Ru (P63/mmc), close-packed steps (A and B in turn) on the (0001) surface, unreconstructed, one layer high, from the vicinal (01-19) surface with terraces 10.5 Å wide, mean of two alternating steps by RPBE on rescaled PBEsol geometries (remark: the same calculation in r2SCAN+rVV10 missed its lab check) → step formation energy E_step per unit cell along the step 510 meV, step formation energy β per unit length 186.8 meV/Å
ZnO in the P63mc structure containing 5.9×10²⁰ gallium impurities per cubic centimeter on 1.39% of the zinc lattice positions, periodic dopants in charge state q = 0, undoped lattice parameters from r2SCAN, w/o SOC by LAK on r²SCAN geometries (remark: not checked against measurements) → EF relative to the CB edge (undoped host, equal number of excess electrons, jellium countercharge) 0.836 eV
gas-phase reaction GaH2(NEt2) → GaH2 + NEt2 by r²SCAN-D4//PBE0-D3(BJ) (remark: not checked against measurements) → bond dissociation enthalpy at 298 K 309.5 kJ/mol
gaseous WCl4, name: tungsten tetrachloride by ωB97M-V//ωB97X-D3(BJ) → W 5d contribution to the orbital occupied by the extra electron at the optimized anion geometry 71 %, Cl 3p contribution to the orbital occupied by the extra electron at the optimized anion geometry 24 %, root-mean-square (RMS) radius of the orbital occupied by the extra electron in the geometry-optimized anion 1.7 Å
gas-phase dissociative ionization e⁻ + Al(Me-amd) → Al⁺ + Me-amd + 2 e⁻, Me-amd: N,N'-dimethylacetamidinato by CCSD(T)//ωB97X-D3(BJ) (remark: not checked against measurements) → thermochemical threshold at 0 K 10.38 eV
interstitial O in amorphous InGaZnO4 of low density (5.53 g/cm³), at a site where it rests at charge 0 as a peroxide ion, with O bonded to Zn at 2.05 Å, Zn at 2.05 Å, Zn at 2.35 Å, and O bonded to Zn at 2.14 Å, In at 2.20 Å, In at 2.26 Å by HSE06 (relaxed in HSE06) (remark: a learned potential made the glass; not checked against measurements, and a related check on crystals missed; one site in one model) → (0/1−) charge transition level below the CBM 0.81 eV, (1−/2−) charge transition level below the CBM 1.25 eV, (0/2−) charge transition level above the VBM 1.62 eV, acceptor ionization energy (0/1−) 1.84 eV, (1−/2−) charge transition level above the VBM 1.40 eV
gas-phase dissociative ionization e⁻ + dmbd → CH3C(CH2)CCH2⁺ + CH3 + 2 e⁻, parent molecule: 2,3-dimethyl-1,3-butadiene by B2GP-PLYP-D3(BJ)//ωB97X-D3(BJ) (remark: this method's mean absolute error is over its lab check's limit) → thermochemical threshold at 0 K 10.99 eV
a-Ga-Zn-O (cation ratio Ga:Zn = 2:1), O atom (bonded to 2 Ga and 2 Zn at 1.83 to 2.19 Å), pristine, quenched model 1 by LAK on r²SCAN geometries (remark: such values missed their lab check; a learned potential made the glass; the sign means little, as η is near 1) → nuclear quadrupole coupling constant C_Q of ¹⁷O -3.44 MHz
reaction Mo(CO)6* → Mo(CO)5* + CO* on Si-terminated tetragonal MoSi2(112) precovered with 15.7 Si per nm², supercell area of 1.65 nm² by r²SCAN+rVV10//rev-vdW-DF2 (remark: the same calculation in rev-vdW-DF2 missed its lab check on clean surfaces' barriers; the barrier may be far too high, as the path may not begin at the reactant's lowest pose; the surface itself rearranges; the layer rearranges into a lower form than its reference; the search may have missed a lower arrangement of the layer; the layer is metastable; the barrier may be far too high, as the top wasn't joined to the reactant; no saddle, as the path falls straight to the products) → peak energy of the proposed reaction pathway with respect to the gaseous reactant -0.66 eV
second intermediate in the aqueous cleavage of the Ti-N bond of Ti(OH)3-NH2 (a cluster model of the oxidised surface of a nitride of Ti) by H2O2 (keeping its O-O bond), 3 further explicit waters, etchant at 1 mol/L, a path on which the metal first binds the new group; at this point: with the bond whole and a new group other than water on the metal by B3LYP-D4/C-PCM → interatomic distance r(Ti-N) for the bond to the departing group 2.217 Å
pristine (110) facet of Mo, ordered monolayer of the alcohol C12H26O (R-OH → RO* + ½ H2, R = dodecyl), areal density 4.09 nm⁻², 2-molecule supercell by r²SCAN+rVV10 on rev-vdW-DF2 geometries (remark: this kind of calculation missed its lab check; such changes were mostly too negative) → work function shift relative to the uncoated surface -2.06 eV
the gas-phase dissociative ionization e⁻ + C(OH)2 → C(OH) + OH⁺ + 2 e⁻ by CCSD(T)//ωB97X-D3(BJ) (remark: not checked against measurements) → thermochemical threshold at 0 K 17.56 eV